compound, symmetry, theory, remark, heat of formation [eV per atom]
strontium mercury magnesium phosphide (Sr3Hg2Mg2P4), P-3m1, DFT-PBEsol, -, -0.76
intermetallic TiRu2RhAl2, Cmmm, DFT (LDA), doubtful: it includes the strain energy of another functional's geometry, -0.86
Hg5S2SeTe2, I-4m2, DFT-PBEsol, -, -0.16
BaNbCuAs2, I-4m2, DFT-HSE06, doubtful: it includes the strain energy of another functional's geometry, -0.72